At the vdW-DF2 level, Cu₇Pb (Fm-3m) shows a density of states within about 0.2 eV of the Fermi level of 0.287 states/eV per atom, a shear modulus (Hill average) of 24.00 GPa, a Young's modulus (Hill average) of 66.24 GPa, an elastic constant C11 of 106.8 GPa, an elastic constant C12 of 84.61 GPa and an elastic constant C44 of 39.93 GPa. At the rMS-RPBEl level, Sc₂FeCo (P4/mmm) (remark: doubtful: the run may have ended in a false, metastable or unconverged electronic or spin state) shows a density of states within about 0.2 eV of the Fermi level of 0.832 states/eV per atom, a mean Fermi velocity of 3.257 10⁵ m/s and a largest spin moment on one atom of 0.315 μB. According to r²SCAN, MgSn₃S₄ (R-3m) has a density of states within about 0.2 eV of the Fermi level of 0.028 states/eV per atom, a shear modulus (Hill average) of 32.24 GPa, a Young's modulus (Hill average) of 82.64 GPa, an elastic constant C11 of 98.62 GPa, an elastic constant C12 of 40.12 GPa and an elastic constant C13 of 47.85 GPa. According to rev-vdW-DF2, BaCu₂Bi₄ (Cmmm) (lattice fixed to that of BaAu₂Bi₄) (remark: doubtful) has a density of states within about 0.2 eV of the Fermi level of 0.489 states/eV per atom. According to HSEsol, Co₅PbGe (P4/mmm) has a density of states within about 0.2 eV of the Fermi level of 0.283 states/eV per atom, a spin polarisation near the Fermi level of -16.94 % and a largest spin moment on one atom of 1.989 μB. According to HSE06, Co₄CuAl₅ (P4/mmm) has a density of states within about 0.2 eV of the Fermi level of 0.223 states/eV per atom. According to LDA, Sc4AuAg2Cd (R-3m) (+3% uniaxial strain along [0001]) has a density of states within about 0.2 eV of the Fermi level of 0.971 states/eV per atom. According to optPBE-vdW, WPdNi₂Ge₂ (P4mm) (sheared by +1.12% between the [110] and [001] axes) has a density of states within about 0.2 eV of the Fermi level of 0.765 states/eV per atom. At the PBEsol+SOC level, CePt₂Zn₃ (P6/mmm) shows a density of states within about 0.2 eV of the Fermi level of 1.456 states/eV per atom, a largest spin moment on one atom of 0.240 μB and a largest orbital moment on one atom, in size of 0.121 μB. According to PBEsol, Cs₄PtO₄ (C2/m) ((001) biaxial strain, ε∥ = +3%, ε⊥ = 0) has a density of states within about 0.2 eV of the Fermi level of 1.342 states/eV per atom, an energy relative to the unstrained cell of 9.057 meV/atom and a mean in-plane stress, positive in tension of 1.939 GPa. At the MS2 level, HfTaSnSe₆ (Cm) (4.5 GPa) shows a density of states within about 0.2 eV of the Fermi level of 0.226 states/eV per atom. According to PBEsol, Cd₆Ni (R-3) has a density of states within about 0.2 eV of the Fermi level of 0.328 states/eV per atom, a shear modulus (Hill average) of 10.17 GPa, a Young's modulus (Hill average) of 29.27 GPa, an elastic constant C11 of 103.7 GPa, an elastic constant C12 of 75.82 GPa and an elastic constant C13 of 65.07 GPa.